Relaxed structures from a DFT study of these cases:
- a P vacancy with added H near the interface of pseudomorphic In0.5Ga0.5As on InP(001)
- a P vacancy near the interface of pseudomorphic In0.5Ga0.5As on InP(001)

They can include metastable forms and reference structures, such as a clean host or a free molecule. Learned potentials proposed many of the starting structures, and made any amorphous part.

A periodic cell (As56Ga24HIn72P39, charge +1, net moment 1 μB), relaxed in HSE06:
192
Lattice="11.8138 0 0 0 11.8138 0 0 0 35.5036" pbc="T T T"
As 4.383 1.564 0.744
As 10.289 1.563 0.744
As 1.538 4.341 0.744
As 7.443 4.341 0.743
As 4.383 7.47 0.744
As 10.29 7.47 0.744
As 1.536 10.246 0.742
As 7.444 10.249 0.744
In 0.008 0.001 2.19
In 5.915 0.002 2.19
Ga 2.961 2.956 2.222
Ga 8.867 2.955 2.221
In 0.008 5.909 2.19
In 5.915 5.908 2.19
Ga 2.96 8.862 2.221
Ga 8.868 8.863 2.221
As 1.602 1.467 3.672
As 7.509 1.466 3.672
As 4.314 4.452 3.672
As 10.221 4.452 3.671
As 1.603 7.373 3.672
As 7.509 7.374 3.672
As 4.314 10.359 3.671
As 10.221 10.359 3.672
In 0.006 2.963 5.128
In 5.913 2.962 5.126
In 0.006 8.869 5.127
In 5.913 8.869 5.127
Ga 2.959 0.009 5.152
Ga 8.866 0.009 5.152
Ga 2.959 5.916 5.153
Ga 8.866 5.916 5.152
As 4.326 1.49 6.609
As 10.232 1.491 6.609
As 1.586 4.444 6.612
As 7.494 4.441 6.608
As 4.325 7.398 6.61
As 10.232 7.397 6.609
As 1.588 10.349 6.609
As 7.494 10.349 6.61
In 0.005 0.016 8.083
In 5.911 0.016 8.086
Ga 2.958 2.969 8.068
Ga 8.863 2.969 8.069
In 0.003 5.925 8.088
In 5.911 5.922 8.083
Ga 2.957 8.877 8.07
Ga 8.864 8.876 8.068
As 1.594 1.502 9.546
As 4.318 4.443 9.547
As 10.221 4.443 9.548
As 7.5 7.408 9.546
As 10.223 10.351 9.546
As 7.499 1.504 9.55
As 1.592 7.415 9.551
As 4.316 10.351 9.55
Ga 2.954 0.025 11.007
Ga 8.864 0.021 11.003
In 0.003 2.976 11.018
In 5.908 2.977 11.024
Ga 2.956 5.929 11.001
Ga 8.86 5.928 11.006
In 0.003 8.891 11.026
In 5.91 8.881 11.018
As 4.318 1.492 12.491
As 10.231 1.489 12.484
As 1.586 4.469 12.482
As 7.488 4.472 12.493
As 4.321 7.395 12.483
As 10.23 7.394 12.483
As 1.58 10.39 12.496
As 7.494 10.373 12.483
Ga 2.948 2.985 13.928
Ga 8.863 2.979 13.919
Ga 2.952 8.889 13.915
Ga 8.863 8.884 13.918
In 5.909 0.025 13.97
In 0.005 0.052 13.996
In 0.005 5.935 13.972
In 5.897 5.934 13.984
As 7.503 1.534 15.415
As 4.292 4.435 15.438
As 10.225 4.43 15.419
As 1.601 7.439 15.419
As 7.498 7.443 15.422
As 4.302 10.34 15.413
As 10.224 10.333 15.416
As 1.589 1.571 15.458
Ga 2.951 0.027 16.849
Ga 8.869 0.031 16.832
Ga 8.853 5.922 16.831
In 5.902 2.98 16.906
Ga 2.95 5.955 16.873
In 0.021 8.901 16.91
In 5.891 8.895 16.911
In 0.01 3.046 16.972
As 4.356 1.42 18.343
As 10.29 1.406 18.333
As 7.455 4.537 18.335
As 10.258 7.337 18.316
As 7.432 10.476 18.319
As 4.362 7.324 18.369
As 1.577 10.426 18.362
As 1.522 4.66 18.462
In 0.022 0.012 19.907
In 5.909 0.038 19.926
In 2.918 2.962 19.896
In 8.857 2.951 19.879
In 5.938 5.946 19.919
In 8.824 8.888 19.856
In 11.665 5.986 20.032
In 2.953 8.857 19.998
P 10.347 10.316 21.335
P 1.483 1.48 21.399
P 7.41 1.486 21.391
P 4.496 4.378 21.355
P 10.312 4.375 21.43
H 0.382 7.278 21.397
P 7.407 7.404 21.396
P 4.489 10.344 21.404
In 11.731 8.768 22.774
In 2.967 11.786 22.846
In 0.007 2.919 22.875
In 5.941 2.9 22.903
In 8.835 5.873 22.874
In 5.957 8.88 22.868
In 8.886 11.797 22.852
In 3.254 5.662 23.096
P 1.477 10.222 24.231
P 4.424 1.446 24.346
P 10.355 1.445 24.343
P 1.473 4.419 24.348
P 10.339 7.332 24.335
P 7.384 4.404 24.365
P 4.489 7.41 24.373
P 7.419 10.339 24.351
In 2.969 2.914 25.847
In 8.879 2.923 25.83
In 0.011 5.907 25.849
In 2.935 8.845 25.828
In 8.885 8.851 25.821
In 0.019 11.733 25.766
In 5.92 11.799 25.826
In 5.947 5.881 25.869
P 1.473 1.418 27.259
P 7.394 1.457 27.294
P 4.436 4.413 27.298
P 10.355 4.407 27.288
P 1.489 7.367 27.307
P 7.415 7.376 27.3
P 4.435 10.316 27.276
P 10.362 10.314 27.287
In 0.014 2.915 28.758
In 5.922 2.935 28.778
In 2.966 5.887 28.791
In 8.883 5.886 28.783
In 0.012 8.847 28.787
In 5.914 8.847 28.77
In 2.967 11.793 28.77
In 8.877 11.795 28.769
P 4.433 1.467 30.235
P 10.343 1.466 30.236
P 1.487 4.393 30.231
P 7.4 4.41 30.239
P 4.438 7.378 30.24
P 10.346 7.376 30.245
P 1.496 10.319 30.242
P 7.399 10.316 30.232
In 2.965 2.938 31.74
In 8.873 2.94 31.738
In 0.014 5.886 31.702
In 5.921 5.896 31.705
In 2.967 8.85 31.743
In 8.869 8.849 31.74
In 0.012 11.802 31.705
In 5.919 11.801 31.699
P 1.48 1.447 33.191
P 7.387 1.446 33.186
P 4.444 4.442 33.186
P 10.351 4.44 33.19
P 1.481 7.35 33.186
P 7.387 7.354 33.191
P 10.35 10.349 33.188
P 4.447 10.351 33.189
In 0.01 2.947 34.649
In 5.917 2.947 34.646
In 0.01 8.852 34.644
In 5.917 8.855 34.649
In 2.965 5.9 34.695
In 8.871 5.901 34.696
In 2.965 11.808 34.697
In 8.87 11.808 34.695

A periodic cell (As56Ga24HIn72P39), relaxed in HSE06:
192
Lattice="11.8138 0 0 0 11.8138 0 0 0 35.5036" pbc="T T T"
As 4.373 1.554 0.739
As 10.278 1.552 0.738
As 1.526 4.331 0.739
As 7.432 4.33 0.739
As 4.37 7.458 0.736
As 10.28 7.461 0.738
As 1.526 10.237 0.738
As 7.434 10.239 0.739
Ga 2.952 2.945 2.218
Ga 8.858 2.944 2.218
In -0.001 5.899 2.187
In 5.904 5.899 2.186
Ga 2.951 8.85 2.217
Ga 8.86 8.852 2.218
In 5.906 11.805 2.187
In 11.812 11.805 2.187
As 1.596 1.453 3.674
As 7.503 1.453 3.674
As 4.309 4.439 3.675
As 10.216 4.438 3.673
As 1.596 7.36 3.674
As 7.503 7.36 3.674
As 4.308 10.344 3.672
As 10.216 10.345 3.675
In 0.001 2.949 5.134
In 5.909 2.948 5.134
In 0.001 8.854 5.135
In 5.907 8.855 5.134
Ga 2.954 5.902 5.159
Ga 8.863 5.901 5.159
Ga 2.955 11.808 5.158
Ga 8.861 11.808 5.159
As 4.326 1.472 6.619
As 10.231 1.473 6.62
As 1.586 4.426 6.62
As 7.494 4.424 6.619
As 4.322 7.381 6.621
As 10.233 7.378 6.622
As 1.586 10.332 6.619
As 7.492 10.332 6.62
In 5.913 -0.001 8.104
Ga 2.958 2.951 8.084
Ga 8.864 2.951 8.087
In 0.008 5.905 8.107
In 5.912 5.905 8.098
Ga 2.955 8.86 8.088
Ga 8.864 8.857 8.084
In 0.004 11.811 8.1
As 1.596 1.482 9.562
As 7.504 1.483 9.57
As 4.322 4.421 9.563
As 10.226 4.421 9.568
As 1.597 7.393 9.574
As 7.503 7.389 9.563
As 4.32 10.33 9.567
As 10.226 10.329 9.563
Ga 2.958 0.003 11.029
Ga 8.87 -0.001 11.033
In 0.007 2.95 11.047
In 5.914 2.958 11.05
Ga 2.972 5.911 11.031
Ga 8.866 5.909 11.031
In 5.912 8.859 11.046
In 11.809 8.86 11.053
As 4.324 1.471 12.511
As 10.241 1.459 12.517
As 1.589 4.458 12.499
As 7.499 4.451 12.515
As 4.35 7.36 12.523
As 10.219 7.374 12.521
As 1.592 10.349 12.506
As 7.5 10.347 12.51
Ga 2.963 2.985 13.946
Ga 2.959 8.851 13.944
In 5.915 0.002 13.999
Ga 8.873 2.962 13.953
In 0.007 5.916 14.008
Ga 8.847 8.858 13.982
In 0.014 11.806 14.019
In 5.952 5.921 14.05
As 1.603 1.539 15.43
As 7.513 1.508 15.435
As 4.322 10.294 15.43
As 4.314 4.432 15.463
As 10.223 4.42 15.454
As 1.6 7.418 15.453
As 7.535 7.417 15.543
As 10.234 10.285 15.46
Ga 2.981 0.028 16.82
In -0.001 2.974 16.95
In 5.929 2.974 16.93
Ga 2.932 5.916 16.917
Ga 8.863 11.8 16.861
Ga 8.965 5.928 16.989
In 5.849 8.843 17.007
In 11.798 8.813 16.989
As 4.415 1.354 18.326
As 10.242 1.409 18.34
As 1.506 10.515 18.285
As 1.532 4.526 18.396
As 7.431 4.565 18.376
As 7.476 10.393 18.358
As 4.236 7.34 18.495
As 10.492 7.181 18.576
In 5.968 0.007 19.939
In 11.802 0.055 19.926
In 2.984 2.911 19.86
In 8.852 2.982 19.909
In 8.895 8.789 19.885
In 5.864 5.917 19.986
In 2.883 9.107 19.974
In 0.374 5.864 20.386
H 1.553 8.75 21.298
P 10.325 10.34 21.341
P 1.47 1.507 21.398
P 7.388 1.513 21.406
P 4.404 4.379 21.389
P 10.354 4.373 21.418
P 7.376 7.396 21.407
P 4.495 10.386 21.432
In 2.591 5.815 22.56
In 8.886 5.896 22.833
In 0.071 9.005 22.801
In 2.978 0.05 22.858
In 11.76 2.891 22.928
In 5.901 2.967 22.893
In 5.852 8.797 22.897
In 8.823 11.782 22.856
P 4.226 7.27 24.15
P 10.441 7.396 24.228
P 7.389 4.452 24.33
P 7.361 10.289 24.327
P 1.527 10.367 24.344
P 10.287 1.41 24.367
P 4.449 1.479 24.364
P 1.448 4.369 24.352
In 5.801 5.905 25.705
In 2.951 2.936 25.825
In 8.834 2.946 25.813
In 0.005 5.89 25.786
In 2.961 8.794 25.768
In 8.896 8.826 25.753
In 5.91 11.78 25.815
In 11.797 11.786 25.829
P 7.349 7.354 27.187
P 1.468 1.45 27.285
P 7.371 1.456 27.285
P 4.421 4.429 27.275
P 10.326 4.427 27.264
P 1.467 7.365 27.273
P 4.417 10.293 27.256
P 10.327 10.296 27.28
In 5.894 2.942 28.749
In 11.802 2.944 28.745
In 8.818 5.894 28.715
In 5.918 8.833 28.72
In 2.946 11.774 28.747
In 2.943 5.896 28.757
In 11.807 8.83 28.758
In 8.854 11.792 28.753
P 4.412 1.461 30.215
P 10.326 1.468 30.22
P 1.472 4.408 30.224
P 7.377 4.41 30.22
P 4.431 7.379 30.215
P 10.302 7.363 30.209
P 1.472 10.305 30.229
P 7.379 10.306 30.217
In 2.945 2.933 31.716
In 8.853 2.94 31.715
In 5.899 5.893 31.683
In 11.794 5.891 31.676
In 2.955 8.841 31.718
In 8.852 8.842 31.717
In 5.899 11.796 31.676
In 11.809 11.799 31.683
P 1.464 1.44 33.18
P 7.371 1.44 33.172
P 4.428 4.434 33.175
P 10.334 4.435 33.179
P 1.461 7.345 33.17
P 7.371 7.347 33.18
P 4.431 10.344 33.179
P 10.335 10.342 33.175
In 5.903 2.94 34.632
In 11.809 2.941 34.636
In 5.903 8.848 34.637
In 11.811 8.848 34.631
In 2.945 5.892 34.677
In 8.855 5.894 34.684
In 2.95 11.801 34.683
In 8.855 11.801 34.679

A periodic cell (As56Ga24HIn72P39, charge -2), relaxed in HSE06:
192
Lattice="11.8138 0 0 0 11.8138 0 0 0 35.5036" pbc="T T T"
As 4.391 1.565 0.743
As 10.298 1.564 0.745
As 1.545 4.34 0.745
As 7.453 4.342 0.743
As 4.392 7.472 0.745
As 10.299 7.471 0.742
As 1.548 10.248 0.743
As 7.454 10.248 0.744
Ga 2.964 2.954 2.219
Ga 8.871 2.954 2.219
In 0.01 5.905 2.187
In 5.917 5.905 2.187
Ga 2.965 8.861 2.22
Ga 8.872 8.86 2.218
In 0.011 11.811 2.186
In 5.918 11.812 2.186
As 1.599 1.467 3.673
As 7.507 1.467 3.674
As 4.312 4.453 3.675
As 10.219 4.452 3.675
As 1.6 7.374 3.674
As 7.506 7.374 3.673
As 4.313 10.36 3.675
As 10.219 10.359 3.674
In 5.905 2.958 5.133
In 11.812 2.957 5.134
In 5.905 8.864 5.134
In 11.812 8.865 5.133
Ga 2.951 0.009 5.156
Ga 8.859 0.007 5.158
Ga 2.951 5.915 5.159
Ga 8.857 5.914 5.156
As 4.312 1.491 6.614
As 10.22 1.489 6.617
As 1.573 4.444 6.614
As 7.48 4.444 6.613
As 4.311 7.398 6.617
As 10.217 7.396 6.612
As 7.481 10.35 6.614
As 1.573 10.354 6.61
In 5.891 0.012 8.1
In 11.8 0.011 8.104
Ga 2.939 2.968 8.083
Ga 8.844 2.968 8.082
In 5.892 5.918 8.102
In 11.795 5.918 8.099
Ga 2.935 8.88 8.081
Ga 8.846 8.873 8.083
As 1.558 7.422 9.547
As 1.571 1.506 9.557
As 7.474 1.507 9.552
As 4.29 4.442 9.557
As 10.197 4.441 9.557
As 7.476 7.411 9.556
As 10.201 10.344 9.557
As 4.291 10.352 9.556
Ga 2.929 0.025 11.034
Ga 8.832 0.019 11.02
In 5.878 2.969 11.049
In 11.787 2.973 11.047
Ga 2.916 5.94 11.011
Ga 8.831 5.926 11.032
In 5.878 8.879 11.045
In 11.78 8.876 11.061
As 4.287 1.492 12.51
As 10.195 1.48 12.49
As 1.543 4.493 12.484
As 7.452 4.471 12.501
As 4.276 7.396 12.485
As 10.183 7.389 12.513
As 1.554 10.378 12.5
As 7.455 10.383 12.49
Ga 2.909 3.013 13.943
Ga 8.822 2.969 13.945
In 5.871 0.018 14.018
In 11.776 0.023 14.011
In 5.843 5.93 14.002
In 11.773 5.931 14.027
Ga 2.921 8.889 13.963
Ga 8.795 8.884 13.963
As 7.463 1.535 15.44
As 1.55 1.571 15.407
As 10.158 4.418 15.437
As 1.564 7.439 15.444
As 7.38 7.468 15.438
As 10.177 10.323 15.427
As 4.259 4.442 15.461
As 4.274 10.337 15.452
Ga 8.74 5.935 16.825
Ga 8.821 0.012 16.878
Ga 2.9 0.065 16.855
Ga 2.927 5.972 16.941
In 5.859 2.979 16.963
In 11.766 2.975 16.963
In 11.786 8.896 16.962
In 5.783 8.868 17.055
As 10.16 7.295 18.257
As 1.532 10.491 18.313
As 4.328 1.413 18.382
As 10.228 1.391 18.369
As 1.503 4.541 18.381
As 7.367 4.574 18.38
As 7.431 10.437 18.371
As 4.171 7.4 18.531
In 8.789 2.951 19.917
In 11.599 5.835 19.864
In 5.912 0.03 19.975
In 2.941 3.003 19.985
In 5.806 5.961 20.005
In 8.903 8.892 19.951
In 11.775 11.774 19.963
In 2.616 8.96 20.235
H 0.44 7.159 20.81
P 1.487 1.454 21.406
P 7.383 1.494 21.444
P 10.302 4.332 21.417
P 7.401 7.395 21.405
P 4.498 10.339 21.412
P 4.308 4.541 21.513
P 10.532 10.142 21.462
In 0.796 8.4 22.532
In 8.965 11.712 22.794
In 0.039 2.92 22.898
In 5.886 3.023 22.889
In 8.935 5.94 22.878
In 5.938 8.86 22.904
In 3.022 11.801 22.887
In 2.687 6.149 22.98
P 10.556 7.424 24.181
P 10.369 1.413 24.331
P 7.447 4.437 24.345
P 1.551 10.264 24.291
P 7.467 10.316 24.343
P 4.491 1.474 24.368
P 1.508 4.348 24.412
P 4.508 7.358 24.395
In 9.009 8.795 25.704
In 8.91 2.92 25.788
In 0.005 5.887 25.766
In 5.985 5.898 25.832
In 3.036 8.873 25.811
In 0.068 11.733 25.751
In 5.984 11.793 25.798
In 2.997 2.902 25.85
P 1.51 1.405 27.298
P 7.437 1.461 27.297
P 4.484 4.414 27.301
P 10.375 4.404 27.289
P 1.523 7.36 27.262
P 7.495 7.381 27.272
P 4.509 10.335 27.311
P 10.394 10.3 27.27
In 0.046 2.922 28.733
In 2.991 5.899 28.739
In 0.058 8.828 28.732
In 5.991 8.838 28.734
In 8.921 11.781 28.734
In 5.953 2.936 28.757
In 8.913 5.883 28.756
In 3.004 11.782 28.768
P 4.467 1.47 30.248
P 10.373 1.463 30.234
P 1.521 4.404 30.227
P 7.43 4.41 30.245
P 4.478 7.38 30.223
P 10.383 7.374 30.241
P 1.522 10.3 30.244
P 7.443 10.317 30.241
In 2.988 2.943 31.718
In 8.9 2.933 31.717
In 0.042 5.886 31.681
In 5.941 5.894 31.681
In 3 8.837 31.716
In 8.906 8.843 31.72
In 0.039 11.794 31.68
In 5.95 11.796 31.683
P 1.5 1.446 33.187
P 7.409 1.446 33.191
P 4.464 4.445 33.19
P 10.374 4.44 33.188
P 1.506 7.348 33.189
P 7.408 7.354 33.188
P 4.468 10.348 33.189
P 10.376 10.349 33.193
In 0.025 2.942 34.635
In 5.932 2.944 34.634
In 0.03 8.847 34.634
In 5.934 8.85 34.636
In 2.98 5.897 34.687
In 8.886 5.897 34.68
In 2.98 11.804 34.68
In 8.888 11.803 34.684

A periodic cell (As56Ga24HIn72P39, charge -1, net moment 1 μB), relaxed in HSE06:
192
Lattice="11.8138 0 0 0 11.8138 0 0 0 35.5036" pbc="T T T"
As 4.366 1.546 0.74
As 10.272 1.543 0.738
As 1.52 4.322 0.741
As 7.426 4.322 0.738
As 4.364 7.45 0.736
As 10.273 7.452 0.74
As 1.519 10.227 0.736
As 7.428 10.23 0.74
Ga 2.949 2.942 2.219
Ga 8.855 2.941 2.217
In 5.902 5.895 2.186
In 11.81 5.895 2.187
Ga 2.948 8.848 2.216
Ga 8.856 8.849 2.219
In 5.903 11.803 2.187
In 11.81 11.801 2.186
As 1.59 1.455 3.675
As 7.498 1.455 3.675
As 4.303 4.44 3.675
As 10.21 4.439 3.673
As 1.591 7.362 3.675
As 7.497 7.362 3.675
As 4.303 10.346 3.672
As 10.21 10.346 3.675
In 0 2.956 5.137
In 5.907 2.955 5.136
In 0 8.861 5.137
In 5.905 8.863 5.136
Ga 2.953 0.001 5.158
Ga 8.859 0.001 5.161
Ga 2.952 5.909 5.162
Ga 8.86 5.907 5.16
As 4.321 1.483 6.619
As 10.226 1.484 6.62
As 1.58 4.439 6.624
As 7.489 4.436 6.619
As 4.319 7.392 6.621
As 10.227 7.389 6.621
As 1.582 10.345 6.618
As 7.487 10.345 6.621
In 0.004 0.015 8.104
In 5.91 0.016 8.109
Ga 2.957 2.967 8.088
Ga 8.863 2.968 8.089
In 0.004 5.925 8.113
In 5.911 5.922 8.103
Ga 2.955 8.878 8.089
Ga 8.862 8.874 8.088
As 1.593 1.504 9.565
As 7.5 1.507 9.57
As 4.319 4.442 9.563
As 10.221 4.441 9.569
As 1.592 7.421 9.572
As 7.499 7.41 9.565
As 10.224 10.35 9.562
As 4.315 10.35 9.569
Ga 2.957 0.029 11.04
Ga 8.871 0.027 11.034
Ga 2.965 5.938 11.03
Ga 8.864 5.934 11.04
In 0.008 2.979 11.055
In 5.915 2.985 11.059
In 0.003 8.897 11.064
In 5.912 8.884 11.053
As 4.321 1.502 12.515
As 10.238 1.49 12.515
As 1.589 4.489 12.499
As 7.494 4.482 12.524
As 4.334 7.393 12.516
As 10.232 7.398 12.513
As 1.585 10.397 12.524
As 7.501 10.38 12.503
In 5.92 0.035 14.003
Ga 2.96 3.018 13.959
Ga 8.879 2.995 13.964
In 0.014 5.948 14.023
Ga 2.953 8.886 13.957
Ga 8.866 8.895 13.965
In 0.017 0.059 14.051
In 5.922 5.951 14.051
As 7.512 1.546 15.437
As 4.316 10.344 15.425
As 1.589 1.625 15.47
As 10.234 4.447 15.461
As 4.296 4.46 15.48
As 1.604 7.45 15.465
As 7.533 7.454 15.486
As 10.241 10.326 15.453
Ga 2.967 0.078 16.826
Ga 8.881 0.036 16.862
In 5.922 3.005 16.947
Ga 8.94 5.974 16.945
In 0.032 3.1 17.05
Ga 2.921 5.946 16.961
In 5.888 8.893 16.961
In 11.802 8.86 17
As 4.38 1.418 18.342
As 10.288 1.431 18.346
As 1.561 10.52 18.288
As 7.464 10.462 18.335
As 7.466 4.573 18.364
As 4.344 7.348 18.428
As 10.423 7.225 18.511
As 1.478 4.721 18.566
In 0.01 0.026 19.933
In 5.974 0.074 19.936
In 2.941 2.981 19.89
In 8.89 2.999 19.917
In 8.874 8.843 19.858
In 3.02 9.077 19.912
In 5.906 5.918 19.985
In 0.203 6.179 20.59
H 1.807 8.581 21.114
P 10.346 10.309 21.339
P 1.48 1.495 21.403
P 7.434 1.518 21.41
P 4.463 4.364 21.392
P 7.408 7.395 21.407
P 4.557 10.409 21.407
P 10.355 4.388 21.451
In 0 8.58 22.549
In 2.744 5.852 22.639
In 2.933 11.76 22.843
In 8.866 11.757 22.845
In 5.896 2.905 22.901
In 11.788 2.898 22.924
In 8.845 5.85 22.885
In 5.891 8.811 22.883
P 4.325 7.285 24.216
P 1.42 10.155 24.166
P 4.405 1.416 24.347
P 10.346 7.337 24.32
P 7.385 10.291 24.339
P 10.319 1.392 24.359
P 1.476 4.373 24.358
P 7.359 4.387 24.364
In 2.922 8.79 25.722
In 0.007 11.66 25.721
In 2.934 2.892 25.818
In 8.847 2.896 25.813
In 5.826 5.875 25.753
In 11.799 5.851 25.793
In 8.863 8.799 25.793
In 5.894 11.756 25.802
P 1.446 1.365 27.241
P 7.343 7.326 27.247
P 4.394 10.263 27.242
P 7.363 1.423 27.287
P 4.407 4.386 27.282
P 10.324 4.378 27.282
P 1.466 7.338 27.266
P 10.332 10.274 27.277
In 5.891 2.913 28.746
In 11.804 2.873 28.718
In 2.931 5.865 28.745
In 8.829 5.86 28.729
In 5.883 8.809 28.724
In 11.808 8.803 28.745
In 2.938 11.746 28.731
In 8.855 11.762 28.741
P 4.404 1.432 30.214
P 10.319 1.435 30.227
P 1.46 4.363 30.209
P 7.371 4.382 30.229
P 4.409 7.348 30.226
P 10.309 7.34 30.217
P 1.468 10.28 30.231
P 7.368 10.281 30.212
In 2.94 2.911 31.706
In 8.851 2.915 31.713
In 5.893 5.871 31.68
In 11.797 5.857 31.665
In 2.944 8.82 31.72
In 8.846 8.82 31.707
In 5.895 11.774 31.67
In 11.805 11.772 31.68
P 1.458 1.422 33.18
P 7.363 1.421 33.175
P 4.42 4.414 33.175
P 10.329 4.416 33.181
P 1.452 7.32 33.172
P 7.364 7.33 33.181
P 4.425 10.326 33.18
P 10.327 10.321 33.176
In 5.899 2.926 34.629
In 11.807 2.926 34.634
In 5.9 8.835 34.634
In 11.805 8.829 34.628
In 2.943 5.878 34.676
In 8.853 5.881 34.68
In 2.947 11.788 34.68
In 8.852 11.787 34.677

A periodic cell (As56Ga24HIn72P39), relaxed in HSE06:
192
Lattice="11.8138 0 0 0 11.8138 0 0 0 35.5036" pbc="T T T"
As 4.374 1.563 0.736
As 10.279 1.561 0.736
As 1.529 4.342 0.735
As 7.434 4.34 0.735
As 4.373 7.469 0.736
As 10.281 7.469 0.736
As 1.526 10.245 0.733
As 7.436 10.248 0.736
In 5.905 0 2.184
Ga 2.952 2.954 2.215
Ga 8.858 2.953 2.215
In 5.905 5.906 2.184
In 11.813 5.907 2.184
Ga 2.95 8.86 2.214
Ga 8.859 8.86 2.215
In 11.812 11.812 2.183
As 1.594 1.462 3.671
As 7.501 1.462 3.671
As 4.306 4.447 3.672
As 10.214 4.447 3.67
As 1.594 7.369 3.671
As 7.501 7.369 3.671
As 4.306 10.354 3.67
As 10.214 10.354 3.672
In 5.905 2.956 5.131
In 11.812 2.958 5.132
In 5.905 8.864 5.131
In 11.813 8.863 5.132
Ga 2.952 0.002 5.156
Ga 8.858 0.003 5.156
Ga 2.95 5.91 5.157
Ga 8.859 5.909 5.155
As 4.32 1.481 6.617
As 10.226 1.482 6.616
As 1.58 4.436 6.62
As 7.489 4.433 6.616
As 4.32 7.388 6.617
As 10.227 7.388 6.617
As 1.583 10.339 6.618
As 7.487 10.342 6.617
In 5.905 0.007 8.101
In 11.813 0.007 8.096
Ga 2.951 2.959 8.081
Ga 8.858 2.959 8.084
In 5.905 5.912 8.097
In 11.811 5.916 8.104
Ga 2.953 8.864 8.086
Ga 8.858 8.867 8.081
As 1.589 1.491 9.561
As 7.495 1.493 9.567
As 4.314 4.429 9.561
As 10.218 4.43 9.565
As 1.589 7.4 9.571
As 7.495 7.398 9.56
As 4.312 10.337 9.566
As 10.219 10.339 9.56
Ga 2.949 0.009 11.029
Ga 8.861 0.009 11.028
In 0 2.962 11.044
Ga 2.951 5.907 11.031
Ga 8.855 5.917 11.027
In 0.003 8.884 11.047
In 5.907 8.867 11.045
In 5.904 2.965 11.05
As 4.314 1.473 12.511
As 10.232 1.473 12.51
As 1.589 4.438 12.517
As 7.483 4.462 12.515
As 4.314 7.381 12.505
As 10.236 7.378 12.497
As 1.573 10.384 12.523
As 7.495 10.358 12.507
Ga 8.867 2.971 13.946
Ga 2.939 8.87 13.946
Ga 8.879 8.871 13.943
In 0.006 0.047 14.046
In 5.906 0.011 14.001
Ga 2.945 2.942 13.982
In 0.007 5.919 14.001
In 5.886 5.92 14.018
As 7.505 1.522 15.431
As 10.235 4.411 15.445
As 7.518 7.422 15.428
As 4.291 10.325 15.435
As 1.585 1.541 15.541
As 4.278 4.417 15.468
As 1.592 7.426 15.451
As 10.237 10.313 15.454
Ga 8.881 0.028 16.858
In 5.895 2.958 16.931
Ga 2.903 5.907 16.922
Ga 8.877 5.914 16.867
In 5.927 8.897 16.896
Ga 2.941 11.776 16.937
In 11.809 8.846 16.98
In 0.028 3.082 17.055
As 7.483 4.497 18.334
As 4.449 7.257 18.308
As 7.421 10.49 18.327
As 4.331 1.421 18.369
As 10.321 1.379 18.357
As 10.265 7.28 18.388
As 1.587 10.309 18.483
As 1.443 4.757 18.573
In 5.916 0.068 19.945
In 2.888 3.006 19.895
In 8.905 2.953 19.904
In 5.978 5.892 19.931
In 8.822 8.896 19.854
In 3.2 8.786 19.988
In 0.013 11.783 19.972
In 11.765 6.301 20.363
P 4.487 4.384 21.35
P 1.47 1.498 21.401
P 7.408 1.512 21.401
P 10.331 4.428 21.409
P 7.399 7.407 21.399
H 2.831 7.454 21.396
P 10.32 10.294 21.376
P 4.519 10.37 21.439
In 11.736 8.489 22.54
In 3.16 5.98 22.788
In 8.892 0.003 22.852
In 5.898 2.913 22.898
In 0.01 2.989 22.869
In 8.819 5.855 22.886
In 5.979 8.886 22.905
In 2.902 11.762 22.857
P 1.387 10.129 24.128
P 1.528 4.553 24.223
P 4.386 1.441 24.325
P 10.369 1.475 24.326
P 10.294 7.348 24.333
P 7.354 4.392 24.367
P 4.492 7.422 24.371
P 7.423 10.375 24.364
In 0.02 11.7 25.691
In 5.891 0.003 25.814
In 8.876 2.927 25.813
In 2.939 2.992 25.75
In 0.006 5.916 25.778
In 5.916 5.887 25.844
In 2.905 8.869 25.76
In 8.874 8.859 25.814
P 1.464 1.441 27.178
P 7.38 1.467 27.283
P 4.412 4.418 27.28
P 10.357 4.423 27.259
P 1.475 7.378 27.27
P 7.391 7.382 27.288
P 4.403 10.323 27.252
P 10.359 10.329 27.27
In 2.943 0.013 28.716
In 0.006 2.91 28.706
In 8.877 5.896 28.747
In 5.887 8.854 28.74
In 8.867 11.801 28.745
In 5.903 2.947 28.752
In 2.941 5.901 28.755
In 0.008 8.852 28.753
P 4.416 1.475 30.215
P 10.336 1.475 30.215
P 1.47 4.393 30.204
P 7.391 4.42 30.217
P 4.418 7.383 30.224
P 10.337 7.384 30.225
P 1.487 10.338 30.212
P 7.382 10.32 30.211
In 2.949 2.946 31.713
In 8.862 2.947 31.711
In 0.001 5.887 31.674
In 5.907 5.903 31.679
In 2.95 8.863 31.714
In 8.855 8.853 31.713
In 0 11.808 31.68
In 5.904 11.806 31.674
P 1.468 1.451 33.177
P 7.375 1.45 33.169
P 4.433 4.446 33.171
P 10.34 4.444 33.176
P 1.469 7.355 33.166
P 7.375 7.358 33.177
P 4.435 10.355 33.176
P 10.339 10.352 33.172
In 5.905 2.949 34.629
In 11.812 2.949 34.634
In 5.905 8.857 34.634
In 11.811 8.853 34.627
In 2.953 5.905 34.675
In 8.859 5.903 34.68
In 2.952 11.811 34.681
In 8.858 11.81 34.676
